According to r2SCAN, Ag6MnTaSe8 (F-43m, no. 216) has a density of 5.25 g/cm³, an energy above competing phases of 73 meV/atom and a cohesive energy of 3.38 eV/atom.